rutile (TiO2), -0.75% strain applied along the [001] axis | WC | strain energy Es 0.709 meV atom⁻¹ | uniaxial tensile stress (negative in compression) -2.964 GPa
Ti2TaWCo8 (R3m, no. 160), +2% (0001) biaxial strain | SevenNet-0 (machine-learned potential) | strain energy Es 8.685 meV atom⁻¹ | mean in-plane normal stress in the tension-positive convention 5.452 GPa
rhombohedral Cr2Se3, +2.4% (0001) biaxial strain | SevenNet-l3i5 (machine-learned potential) | strain energy Es 7.568 meV atom⁻¹ | mean in-plane normal stress in the tension-positive convention 2.455 GPa
HfSn3O8 (C222, no. 21), -2.25% (001) biaxial strain | r2SCAN | strain energy Es 8.722 meV atom⁻¹ | mean in-plane normal stress in the tension-positive convention -4.352 GPa
AgCuO (Cmcm, no. 63), +1.5% (100) biaxial strain | PET-OMat-S (machine-learned potential) | strain energy Es 1.047 meV atom⁻¹ | mean in-plane normal stress in the tension-positive convention 0.696 GPa
Fe7CoNi6 (P4/mmm), +1.2% uniaxial strain along [001] | MACE-MPA-0 (machine-learned potential) | strain energy Es 0.952 meV atom⁻¹ | uniaxial tensile stress (negative in compression) 2.265 GPa
PdNi3Si4 (Pm, no. 6), ε = +1% along [100], all other strain components zero | GFN1-xTB (tight binding) (remark: doubtful: it relaxed to a cell whose proportions differ from the given one's by over 8%) | strain energy Es 0.725 meV atom⁻¹ | uniaxial tensile stress (negative in compression) 1.636 GPa
LaYHf2O7 (Imma, no. 74), +1% (100) biaxial strain | SevenNet-l3i5 (machine-learned potential) | strain energy Es 2.629 meV atom⁻¹ | mean in-plane normal stress in the tension-positive convention 3.047 GPa